Relaxed structures from a DFT study of interstitial C near the interface of Al2O3 on 4H-SiC(0001)

They can include metastable forms and reference structures, such as a clean host or a free molecule. Learned potentials proposed many of the starting structures, and made any amorphous part.

A periodic cell (Al50C76H4O81Si75, charge -1, net moment 1 μB), relaxed in r2SCAN:
286
Lattice="11.0974 0 0 -0.4268 11.0892 0 0.2194 0.2714 24.2736" pbc="T T T"
C 8.126 0.933 0.142
C 7.296 3.903 0.2
C 0.309 8.349 0.16
C 8.603 9.084 0.245
C 5.533 9.772 0.233
C 0.038 0.202 0.285
C 5.121 1.649 0.28
C 10.308 3.184 0.252
C 2.545 10.566 0.324
C 2.111 2.373 0.429
C 1.277 5.358 0.35
C 9.466 6.097 0.41
C 6.555 6.824 0.4
Si 5.532 3.45 0.707
Si 6.425 0.404 0.828
Si 8.566 2.664 0.799
Si 1.611 7.18 0.758
Si 6.873 8.584 0.825
Si 3.85 9.25 0.84
Si 8.967 10.822 0.834
Si 0.397 1.934 0.95
Si 2.586 4.117 0.903
Si 7.768 5.572 0.931
Si 0.827 10 0.891
Si 3.453 1.168 0.979
Si 10.696 4.863 1.037
Si 9.832 7.84 0.953
C 5.258 6.467 1.151
C 4.891 6.386 2.646
C 6.456 0.435 2.732
C 8.593 2.65 2.731
C 5.584 3.418 2.675
C 1.759 7.093 2.692
C 6.925 8.599 2.741
C 3.888 9.28 2.74
C 9.028 10.808 2.74
C 3.471 1.167 2.822
C 0.476 1.918 2.815
C 2.647 4.141 2.768
C 7.774 5.584 2.811
C 9.875 7.832 2.817
C 0.902 10.033 2.775
C 10.736 4.861 2.867
Si 6.872 2.173 3.338
Si 3.104 5.893 3.296
Si 1.755 0.669 3.413
Si 9.857 1.43 3.408
Si 3.924 2.912 3.398
Si 0.937 3.642 3.436
Si 9.022 4.354 3.44
Si 6.065 5.104 3.385
Si 0.076 6.603 3.419
Si 8.167 7.331 3.408
Si 5.221 8.095 3.371
Si 2.191 8.795 3.383
Si 10.291 9.562 3.406
Si 7.322 10.309 3.379
Si 4.334 11.008 3.385
C 3.082 5.866 5.233
C 1.769 0.669 5.294
C 9.874 1.422 5.3
C 6.882 2.159 5.261
C 3.918 2.897 5.293
C 0.941 3.635 5.315
C 9.034 4.36 5.324
C 6.045 5.104 5.285
C 0.077 6.593 5.304
C 8.17 7.326 5.3
C 5.196 8.068 5.274
C 2.199 8.799 5.281
C 10.3 9.556 5.292
C 7.321 10.291 5.277
C 4.333 11.014 5.279
Si 6.464 0.427 5.899
Si 3.482 1.165 5.905
Si 0.496 1.905 5.918
Si 8.584 2.641 5.926
Si 5.621 3.389 5.923
Si 2.65 4.14 5.914
Si 10.749 4.864 5.935
Si 7.749 5.598 5.927
Si 4.774 6.34 5.908
Si 1.79 7.074 5.91
Si 9.88 7.823 5.913
Si 6.894 8.563 5.915
Si 3.911 9.29 5.907
Si 0.917 10.03 5.906
Si 9.02 10.783 5.915
C 6.46 0.414 7.789
C 3.483 1.163 7.79
C 0.501 1.897 7.797
C 8.584 2.633 7.814
C 5.625 3.382 7.816
C 2.643 4.126 7.818
C 10.75 4.856 7.821
C 7.755 5.595 7.811
C 4.767 6.325 7.807
C 1.783 7.059 7.806
C 9.881 7.815 7.788
C 6.889 8.551 7.801
C 3.91 9.287 7.795
C 0.921 10.023 7.782
C 9.021 10.772 7.794
Si 11.164 0.165 8.406
Si 8.156 0.899 8.433
Si 5.193 1.653 8.43
Si 2.211 2.396 8.437
Si 10.305 3.12 8.416
Si 9.464 6.095 8.443
Si 3.49 7.559 8.438
Si 0.491 8.296 8.418
Si 8.596 9.042 8.428
Si 5.614 9.778 8.448
Si 2.627 10.522 8.413
Si 7.322 3.885 8.472
Si 4.348 4.602 8.477
Si 1.361 5.341 8.479
Si 6.475 6.82 8.451
C 11.159 0.153 10.284
C 8.139 0.882 10.334
C 5.188 1.645 10.301
C 10.299 3.1 10.286
C 9.481 6.1 10.319
C 6.481 6.805 10.332
C 3.485 7.553 10.324
C 0.489 8.297 10.296
C 8.59 9.04 10.304
C 2.621 10.517 10.297
C 2.214 2.384 10.351
C 7.335 3.886 10.394
C 4.35 4.577 10.402
C 1.364 5.325 10.415
C 5.608 9.764 10.36
Si 3.495 1.137 10.917
Si 0.486 1.876 10.886
Si 8.598 2.604 10.873
Si 9.883 7.827 10.936
Si 3.895 9.275 10.925
Si 0.912 10.021 10.892
Si 9.019 10.753 10.896
Si 6.419 0.398 10.984
Si 5.638 3.334 11.025
Si 2.649 4.085 11.027
Si 10.716 4.826 10.953
Si 7.797 5.638 11.026
Si 4.778 6.33 10.967
Si 1.771 7.087 10.963
Si 6.893 8.521 10.99
H 0.474 1.831 12.366
O 8.557 2.498 12.546
O 10.585 4.657 12.532
H 4.76 6.346 12.452
O 0.889 9.931 12.548
O 9.126 10.796 12.54
O 6.235 0.468 12.628
O 3.574 1.1 12.575
O 1.803 7.252 12.575
O 9.78 7.982 12.588
O 6.946 8.389 12.588
O 3.761 9.377 12.574
O 5.69 3.139 12.667
O 2.76 3.942 12.722
O 7.989 5.803 12.651
Al 8.116 7.468 13.54
Al 2.049 8.764 13.461
Al 7.007 2.341 13.617
Al 4.327 10.91 13.6
Al 9.386 4.069 13.664
Al 10.152 9.494 13.665
Al 9.582 1.046 13.802
Al 3.559 2.434 13.847
Al 2.691 5.04 14.198
O 10.292 2.609 14.291
O 7.738 3.753 14.55
O 10.464 11.142 14.506
O 7.948 1.007 14.571
O 8.731 8.91 14.607
O 2.786 10.117 14.601
O 4.765 1.409 14.735
O 2.041 1.624 14.724
O 3.082 6.636 14.748
O 0.552 8.914 14.692
Al 1.101 10.915 14.881
O 3.85 3.885 14.97
O 1.231 4.368 15.035
O 9.739 5.251 14.991
O 5.307 10.136 15.056
Al 0.688 2.661 15.174
O 7.635 6.825 15.224
Al 7.946 5.12 15.671
Al 6.688 11.074 15.717
Al 0.102 5.425 15.922
Al 3.95 9.4 16.018
Al 8.212 8.345 16.213
O 0.956 6.822 16.448
Al 2.883 6.961 16.443
Al 4.684 1.205 16.498
Al 0.461 8.555 16.505
Al 4.4 4.129 16.632
O 2.365 8.689 16.72
O 0.794 10.598 16.659
O 6.413 1.269 16.828
O 0.093 2.214 16.806
O 6.187 4.247 16.8
O 4.587 7.805 16.831
O 7.423 9.941 16.866
O 9.8 8.483 17.097
O 3.665 10.784 17.119
O 8.838 4.949 17.253
O 3.222 5.348 17.305
O 4.111 2.555 17.503
O 0.253 4.667 17.573
Al 0.557 0.78 17.729
Al 6.882 2.812 17.658
Al 10.035 3.463 17.733
O 7.366 7.362 17.721
O 8.586 2.444 17.889
Al 2.127 10.134 17.935
Al 5.683 7.619 18.198
Al 8.669 6.328 18.34
Al 1.815 4.978 18.372
O 2.162 0.76 18.6
Al 7.161 10.143 18.625
O 0.666 8.994 18.673
O 9.9 11.151 18.66
Al 9.975 8.999 18.941
O 5.661 9.269 18.963
O 2.18 3.379 19.115
Al 3.418 1.969 19.19
O 7.554 0.679 19.347
Al 9.236 1.354 19.314
O 10.474 2.696 19.34
O 9.854 7.149 19.343
O 2.987 9.287 19.27
O 6.248 3.226 19.38
O 1.663 6.327 19.503
O 4.876 0.816 19.637
O 5.385 6.343 19.554
O 8.27 9.241 19.597
O 8.23 5.353 19.732
Al 4.375 10.13 19.825
Al 6.58 4.915 19.993
Al 1.709 8.209 19.957
Al 0.884 2.828 20.174
Al 6.371 1.615 20.386
O 1.082 1.236 20.935
Al 9.561 6.194 20.876
Al 4.281 6.445 20.991
O 10.18 9.509 21
O 9.406 0.954 21.226
O 3.486 2.236 21.182
O 0.733 4.199 21.216
O 3.348 4.994 21.247
Al 1.622 5.861 21.336
O 2.83 7.421 21.283
Al 8.45 8.953 21.396
O 1.394 9.284 21.531
O 4.324 9.642 21.517
Al 10.481 11.206 21.516
O 7.42 2.701 21.649
O 0.07 6.924 21.598
O 6.604 5.263 21.735
O 6.65 0.443 21.82
O 8.485 7.206 21.801
O 9.424 4.738 22.035
O 6.797 8.83 21.993
Al 2.313 1.125 22.242
Al 8.119 1.26 22.433
Al 3.557 3.665 22.36
Al -0.018 8.577 22.427
Al 2.913 8.99 22.412
Al 7.776 4.2 22.511
O 5.048 6.949 22.491
Al 5.695 10.038 22.547
Al 6.848 7.068 22.562
Al 10.958 4.243 22.764
O 0.551 0.499 23.105
O 9.231 9.418 23.088
O 2.787 10.88 23.093
O 2.336 2.624 23.226
O 1.315 5.324 23.188
H 5.296 1.82 23.459
H 9.702 6.382 23.595
Si 4.412 6.535 24.01
C 4.284 4.632 24.06
C 3.333 8.053 24.174

A periodic cell (Al50C76H4O81Si75, charge -2), relaxed in r2SCAN:
286
Lattice="11.0974 0 0 -0.4268 11.0892 0 0.2194 0.2714 24.2736" pbc="T T T"
C 8.131 0.943 0.143
C 7.322 3.92 0.188
C 0.339 8.349 0.163
C 8.608 9.078 0.244
C 5.536 9.812 0.242
C 0.038 0.196 0.292
C 5.141 1.748 0.319
C 10.312 3.188 0.256
C 1.277 5.363 0.349
C 2.558 10.58 0.332
C 2.103 2.367 0.419
C 9.468 6.101 0.42
C 6.549 6.84 0.357
Si 6.412 0.46 0.83
Si 8.562 2.681 0.791
Si 5.523 3.688 0.761
Si 1.647 7.176 0.766
Si 6.854 8.581 0.81
Si 3.865 9.269 0.85
Si 8.962 10.821 0.832
Si 0.396 1.935 0.949
Si 2.588 4.116 0.867
Si 7.735 5.594 0.922
Si 0.842 10.006 0.896
Si 3.483 1.2 0.968
Si 10.696 4.872 1.036
Si 9.846 7.838 0.95
C 5.369 6.057 1.179
C 6.458 0.448 2.739
C 8.592 2.658 2.732
C 5.59 3.426 2.725
C 4.881 6.374 2.672
C 1.766 7.093 2.701
C 6.922 8.6 2.733
C 3.892 9.296 2.747
C 9.027 10.811 2.74
C 3.473 1.178 2.821
C 0.476 1.92 2.815
C 2.653 4.143 2.752
C 7.774 5.596 2.813
C 9.88 7.839 2.817
C 0.905 10.038 2.78
C 10.739 4.866 2.868
Si 6.867 2.185 3.342
Si 3.118 5.89 3.296
Si 5.213 8.081 3.349
Si 1.762 0.676 3.407
Si 9.854 1.437 3.403
Si 3.932 2.919 3.399
Si 0.944 3.647 3.425
Si 9.018 4.364 3.433
Si 6.059 5.117 3.386
Si 0.081 6.607 3.416
Si 8.166 7.333 3.4
Si 2.198 8.799 3.381
Si 10.292 9.566 3.402
Si 7.316 10.311 3.37
Si 4.337 11.021 3.383
C 3.083 5.863 5.241
C 1.772 0.672 5.295
C 9.875 1.424 5.301
C 6.888 2.159 5.272
C 3.917 2.901 5.302
C 0.944 3.637 5.312
C 9.036 4.363 5.325
C 6.055 5.106 5.304
C 0.079 6.596 5.306
C 8.172 7.33 5.3
C 5.196 8.067 5.269
C 2.202 8.801 5.283
C 10.302 9.559 5.293
C 7.321 10.291 5.276
C 4.335 11.018 5.283
Si 6.467 0.43 5.897
Si 3.485 1.17 5.904
Si 0.498 1.908 5.912
Si 8.586 2.645 5.924
Si 5.626 3.393 5.923
Si 2.652 4.141 5.915
Si 10.751 4.866 5.929
Si 7.751 5.6 5.927
Si 4.779 6.339 5.906
Si 1.794 7.074 5.908
Si 9.881 7.825 5.909
Si 6.893 8.563 5.907
Si 3.916 9.291 5.901
Si 0.92 10.033 5.902
Si 9.02 10.785 5.909
C 6.461 0.414 7.793
C 3.484 1.164 7.794
C 0.503 1.9 7.797
C 8.587 2.635 7.818
C 5.626 3.382 7.824
C 2.643 4.128 7.824
C 10.753 4.857 7.822
C 7.76 5.598 7.817
C 4.768 6.327 7.812
C 1.785 7.061 7.809
C 9.883 7.817 7.789
C 6.89 8.552 7.801
C 3.912 9.288 7.796
C 0.923 10.025 7.782
C 9.021 10.774 7.794
Si 11.165 0.167 8.402
Si 8.157 0.901 8.431
Si 5.195 1.654 8.43
Si 2.212 2.398 8.436
Si 10.307 3.122 8.415
Si 9.466 6.096 8.443
Si 6.477 6.821 8.45
Si 3.492 7.561 8.438
Si 0.493 8.298 8.416
Si 8.597 9.043 8.425
Si 5.616 9.779 8.447
Si 2.629 10.523 8.41
Si 7.324 3.887 8.471
Si 4.35 4.603 8.478
Si 1.363 5.343 8.479
C 11.159 0.155 10.283
C 8.139 0.883 10.335
C 5.189 1.645 10.305
C 10.301 3.102 10.287
C 9.484 6.101 10.322
C 6.482 6.806 10.334
C 3.486 7.554 10.327
C 0.49 8.299 10.298
C 8.591 9.041 10.304
C 2.622 10.518 10.298
C 2.214 2.385 10.354
C 7.337 3.887 10.398
C 4.351 4.578 10.407
C 1.365 5.327 10.421
C 5.609 9.765 10.363
Si 3.496 1.138 10.917
Si 0.486 1.876 10.885
Si 8.6 2.604 10.872
Si 9.884 7.829 10.936
Si 3.896 9.276 10.925
Si 0.912 10.023 10.889
Si 9.02 10.753 10.894
Si 6.42 0.399 10.985
Si 5.639 3.334 11.027
Si 2.65 4.085 11.03
Si 10.717 4.827 10.954
Si 7.799 5.639 11.026
Si 4.779 6.332 10.968
Si 1.772 7.09 10.966
Si 6.894 8.522 10.99
H 0.47 1.829 12.366
O 8.56 2.493 12.547
O 10.587 4.656 12.533
H 4.761 6.349 12.454
O 0.887 9.937 12.546
O 9.126 10.796 12.54
O 6.235 0.471 12.632
O 3.573 1.099 12.578
O 1.804 7.259 12.579
O 9.78 7.984 12.59
O 6.948 8.389 12.589
O 3.76 9.38 12.575
O 5.692 3.14 12.669
O 2.759 3.939 12.727
O 7.992 5.802 12.653
Al 8.116 7.466 13.541
Al 2.045 8.775 13.457
Al 7.008 2.338 13.614
Al 4.325 10.91 13.603
Al 9.385 4.072 13.665
Al 10.147 9.496 13.666
Al 9.58 1.049 13.799
Al 3.552 2.427 13.852
Al 2.688 5.03 14.206
O 10.288 2.61 14.297
O 7.737 3.751 14.547
O 10.459 11.143 14.508
O 7.946 1.005 14.572
O 8.729 8.907 14.61
O 2.783 10.116 14.602
O 4.756 1.402 14.74
O 2.034 1.621 14.725
O 0.549 8.919 14.692
O 3.087 6.621 14.755
Al 1.095 10.912 14.886
O 3.844 3.874 14.977
O 1.225 4.364 15.04
O 9.736 5.255 14.987
O 5.305 10.131 15.056
Al 0.682 2.657 15.182
O 7.63 6.823 15.222
Al 7.938 5.117 15.671
Al 6.684 11.073 15.718
Al 0.094 5.422 15.927
Al 3.949 9.394 16.022
Al 8.209 8.343 16.217
O 0.951 6.822 16.44
Al 2.879 6.954 16.447
Al 4.679 1.201 16.506
Al 0.458 8.555 16.509
Al 4.394 4.122 16.64
O 2.364 8.683 16.718
O 0.791 10.594 16.662
O 6.409 1.267 16.825
O 0.092 2.21 16.812
O 6.184 4.241 16.793
O 4.585 7.799 16.835
O 7.419 9.939 16.866
O 9.799 8.485 17.096
O 3.66 10.777 17.118
O 8.835 4.948 17.246
O 3.214 5.34 17.309
O 4.104 2.549 17.508
O 0.246 4.667 17.574
Al 0.556 0.775 17.736
Al 6.878 2.808 17.662
Al 10.032 3.46 17.741
O 7.362 7.36 17.718
O 8.583 2.442 17.885
Al 2.126 10.124 17.944
Al 5.679 7.612 18.208
Al 8.664 6.324 18.339
Al 1.808 4.971 18.384
O 2.159 0.747 18.603
Al 7.158 10.139 18.628
O 0.669 8.99 18.675
O 9.892 11.149 18.654
Al 9.977 8.996 18.951
O 5.658 9.266 18.964
O 2.158 3.362 19.102
Al 3.406 1.957 19.205
O 7.548 0.678 19.34
Al 9.231 1.349 19.322
O 10.465 2.693 19.346
O 9.852 7.144 19.334
O 2.989 9.278 19.274
O 6.241 3.223 19.373
O 1.654 6.329 19.498
O 5.384 6.335 19.55
O 4.876 0.809 19.636
O 8.27 9.24 19.594
O 8.231 5.342 19.72
Al 4.375 10.122 19.841
Al 6.583 4.908 19.998
Al 1.71 8.204 19.975
Al 0.878 2.815 20.186
Al 6.371 1.615 20.389
O 1.056 1.215 20.932
Al 9.561 6.195 20.875
Al 4.282 6.418 21.003
O 10.189 9.504 20.986
O 9.387 0.938 21.227
O 3.441 2.212 21.157
O 0.731 4.191 21.218
O 3.333 4.968 21.192
Al 1.622 5.856 21.338
O 2.83 7.402 21.295
Al 8.454 8.957 21.398
O 1.411 9.272 21.545
O 4.327 9.631 21.527
Al 10.46 11.196 21.53
O 7.43 2.708 21.629
O 0.069 6.931 21.584
O 6.609 5.26 21.727
O 6.637 0.455 21.818
O 8.474 7.21 21.777
O 9.427 4.742 22.023
O 6.805 8.856 21.998
Al 2.288 1.093 22.248
Al 3.511 3.647 22.334
Al 8.106 1.272 22.442
Al -0.009 8.575 22.437
Al 2.932 8.962 22.443
Al 7.776 4.203 22.517
O 5.054 6.944 22.48
Al 6.846 7.082 22.562
Al 5.691 10.052 22.562
Al 10.954 4.25 22.771
O 0.545 0.478 23.108
O 9.252 9.407 23.081
O 2.788 10.867 23.097
O 2.299 2.597 23.212
O 1.303 5.34 23.182
H 5.326 1.951 23.492
H 9.694 6.384 23.604
C 4.222 4.609 23.959
Si 4.483 6.487 24.041
C 3.408 8.032 24.223

A periodic cell (Al50C76H4O81Si75, charge +2), relaxed in HSE06:
286
Lattice="11.0974 0 0 -0.4268 11.0892 0 0.2194 0.2714 24.2736" pbc="T T T"
C 4.295 4.391 0.063
C 6.557 6.675 0.122
C 8.199 0.849 0.194
C 10.336 3.103 0.249
C 7.332 3.771 0.209
C 0.447 8.203 0.205
C 5.597 9.671 0.158
C 0.016 0.139 0.273
C 5.19 1.541 0.35
C 1.29 5.248 0.338
C 8.681 8.941 0.261
C 2.619 10.485 0.256
C 2.233 2.341 0.368
C 9.47 5.997 0.422
C 3.585 7.338 0.727
Si 6.51 0.314 0.824
Si 8.613 2.553 0.83
Si 5.633 3.292 0.829
Si 6.888 8.418 0.753
Si 0.869 9.936 0.808
Si 0.466 1.859 0.899
Si 7.733 5.478 0.87
Si 1.621 6.996 0.922
Si 3.966 9.307 0.91
Si 8.994 10.713 0.904
Si 3.506 1.087 1.006
Si 2.651 4.077 0.952
Si 9.899 7.717 0.994
Si 10.695 4.759 1.053
C 4.183 6.785 1.766
C 6.454 0.344 2.747
C 5.577 3.332 2.743
C 6.876 8.481 2.71
C 0.89 9.977 2.736
C 3.455 1.12 2.846
C 0.479 1.841 2.788
C 8.588 2.572 2.752
C 2.604 4.079 2.822
C 7.706 5.527 2.776
C 1.682 7.011 2.815
C 9.848 7.749 2.849
C 3.873 9.285 2.793
C 9.002 10.701 2.79
C 10.699 4.785 2.888
C 4.69 6.303 2.863
Si 1.738 0.599 3.425
Si 9.854 1.343 3.414
Si 6.884 2.073 3.382
Si 3.892 2.839 3.448
Si 8.98 4.277 3.446
Si 6.061 4.99 3.432
Si 8.133 7.254 3.421
Si 2.147 8.76 3.425
Si 10.283 9.484 3.426
Si 7.306 10.216 3.402
Si 4.326 10.995 3.444
Si 0.882 3.542 3.466
Si 2.864 5.763 3.526
Si -0.006 6.521 3.496
Si 5.208 8.167 3.472
C 1.743 0.592 5.311
C 9.854 1.342 5.306
C 6.862 2.075 5.283
C 3.882 2.826 5.325
C 0.897 3.55 5.338
C 8.988 4.291 5.326
C 6 5.043 5.296
C 8.135 7.256 5.309
C 5.158 8.008 5.319
C 2.169 8.733 5.313
C 10.287 9.477 5.312
C 7.292 10.203 5.296
C 4.31 10.955 5.32
C 3.01 5.784 5.356
C 0.03 6.512 5.358
Si 6.445 0.348 5.936
Si 3.448 1.091 5.943
Si 0.464 1.818 5.949
Si 8.564 2.562 5.94
Si 5.593 3.306 5.94
Si 7.719 5.532 5.945
Si 9.846 7.756 5.949
Si 9.001 10.705 5.935
Si 2.596 4.035 5.973
Si 10.701 4.779 5.963
Si 4.734 6.273 5.953
Si 1.727 7.021 5.981
Si 6.878 8.492 5.958
Si 3.867 9.24 5.962
Si 0.889 9.963 5.952
C 6.436 0.337 7.813
C 3.452 1.084 7.819
C 0.472 1.812 7.824
C 8.56 2.556 7.82
C 5.6 3.309 7.815
C 2.604 4.041 7.84
C 10.706 4.772 7.834
C 7.721 5.528 7.813
C 4.735 6.267 7.824
C 1.745 6.994 7.848
C 9.851 7.748 7.817
C 6.859 8.479 7.828
C 3.875 9.22 7.84
C 0.898 9.944 7.828
C 8.997 10.697 7.814
Si 5.165 1.577 8.439
Si 10.274 3.035 8.442
Si 8.132 0.826 8.454
Si 2.18 2.31 8.462
Si 7.304 3.814 8.463
Si 4.318 4.534 8.455
Si 1.316 5.262 8.476
Si 9.428 6.024 8.454
Si 6.449 6.75 8.472
Si 3.452 7.494 8.479
Si 0.459 8.221 8.472
Si 8.568 8.972 8.458
Si 5.585 9.706 8.484
Si 2.594 10.455 8.476
Si 10.713 11.17 8.451
C 8.111 0.809 10.347
C 5.166 1.581 10.307
C 10.264 3.011 10.31
C 4.324 4.522 10.34
C 9.446 6.029 10.317
C 6.453 6.738 10.345
C 8.563 8.967 10.328
C 10.722 11.146 10.33
C 2.191 2.31 10.36
C 7.316 3.827 10.366
C 1.319 5.236 10.372
C 3.448 7.481 10.368
C 0.472 8.195 10.357
C 5.576 9.69 10.386
C 2.597 10.456 10.377
Si 0.468 1.793 10.908
Si 8.551 2.533 10.895
Si 5.62 3.297 10.919
Si 2.62 4.031 10.947
Si 10.676 4.748 10.938
Si 8.994 10.682 10.916
Si 6.396 0.329 10.994
Si 3.476 1.097 10.969
Si 7.772 5.571 11.03
Si 4.755 6.253 10.957
Si 1.742 6.951 10.975
Si 9.846 7.746 10.963
Si 6.866 8.452 11.012
Si 3.868 9.204 10.982
Si 0.896 9.909 10.979
H 0.508 1.742 12.379
H 4.728 6.222 12.447
O 10.556 4.649 12.513
O 6.174 0.394 12.632
O 3.618 1.184 12.649
O 8.435 2.469 12.552
O 5.625 3.203 12.587
O 2.789 4.022 12.619
O 1.831 6.895 12.632
O 9.736 7.901 12.614
O 6.908 8.313 12.608
O 3.749 9.309 12.635
O 0.877 9.69 12.624
O 9.088 10.734 12.551
O 7.963 5.73 12.65
Al 4.062 2.915 13.533
Al 8.099 7.403 13.542
Al 4.227 10.879 13.502
Al 9.358 4.023 13.631
Al 6.9 2.318 13.725
Al 2.004 8.465 13.69
Al 10.138 9.417 13.683
Al 9.573 0.998 13.786
Al 2.553 5.38 13.936
O 10.346 2.564 14.111
O 10.433 11.056 14.487
O 7.957 0.999 14.59
O 5.131 1.919 14.63
O 7.737 3.723 14.57
O 8.698 8.867 14.632
O 3.944 4.357 14.705
O 2.696 10.065 14.681
O 2.822 7.035 14.753
O 0.458 8.765 14.789
O 1.271 4.47 14.921
O 1.99 1.524 14.993
Al 0.717 2.707 15.05
O 9.76 5.185 14.981
Al 1.036 10.912 14.963
O 7.617 6.779 15.217
O 5.069 10.543 15.227
Al 7.972 5.095 15.668
Al 6.692 11.179 15.781
Al 0.125 5.413 15.912
Al 3.759 9.559 16.138
Al 4.75 1.231 16.227
Al 8.089 8.334 16.199
Al 4.457 4.275 16.378
Al 2.796 7.08 16.512
O 10.927 2.283 16.594
O 0.896 6.832 16.617
Al 0.3 8.542 16.583
O 0.528 10.515 16.738
O 6.219 4.314 16.756
O 4.48 7.953 16.811
O 6.41 1.343 16.907
O 7.376 9.988 16.865
O 2.251 8.781 16.966
O 4.023 2.651 17.081
O 8.926 5.023 17.244
O 3.259 5.421 17.211
O 9.619 8.281 17.244
O 3.489 11.006 17.214
O 0.388 4.571 17.514
Al 0.279 0.917 17.581
Al 6.856 2.914 17.697
Al 10.053 3.503 17.691
O 7.227 7.4 17.658
O 8.542 2.618 18.129
Al 1.862 10.213 18.061
Al 8.696 6.511 18.191
Al 5.594 7.755 18.172
Al 1.934 4.875 18.294
O 1.845 0.907 18.461
Al 3.29 1.947 18.528
O 9.637 11.191 18.505
Al 7.086 10.291 18.635
O 0.445 8.928 18.76
O 5.516 9.46 18.806
Al 9.801 9.449 18.991
O 10.724 2.541 19.139
O 2.387 3.367 19.159
O 10.065 6.703 19.336
Al 9.187 1.462 19.425
O 6.157 3.436 19.351
O 7.382 0.785 19.516
O 4.658 1.2 19.479
O 8.127 9.21 19.523
Al 4.353 10.53 19.547
O 7.984 5.597 19.578
O 1.717 6.103 19.55
O 5.223 6.506 19.568
O 2.74 9.898 19.581
Al 0.533 7.399 19.66
Al 6.387 5.108 19.898
Al 1.025 2.752 20.16
Al 6.049 2.012 20.453
Al 9.264 5.987 20.774
O 10.048 9.628 20.895
Al 4.136 6.666 21.012
O 9.824 1.19 21.112
O 1.622 1.347 21.108
O 0.712 4.133 21.207
O 2.822 7.733 21.287
Al 2.722 9.476 21.335
O 4.457 10.202 21.33
O 3.349 5.125 21.448
Al 1.626 5.773 21.436
O 0.273 7.107 21.449
Al 8.294 9.124 21.41
Al -0.173 11.182 21.549
O 4.55 2.448 21.656
O 6.59 5.134 21.693
O 8.553 7.224 21.704
O 6.564 8.498 21.675
O 7.373 2.375 21.754
O 9.328 4.591 21.939
O 1.103 9.838 21.893
O 7.381 10.692 21.968
Al 3.086 1.426 22.148
Al 8.582 1.076 22.431
Al 6.907 6.936 22.362
Al 5.862 9.906 22.414
Al 7.693 3.973 22.502
O 4.981 6.867 22.518
Al -0.06 8.601 22.508
Al 3.98 3.908 22.567
Al 10.895 4.131 22.731
O 9.311 9.124 23.133
O 2.965 11.095 23.122
O 11 0.593 23.177
O 2.606 2.804 23.181
O 1.16 5.357 23.209
H 5.39 1.797 23.531
H 9.703 6.317 23.603
Si 5.065 6.388 24.069
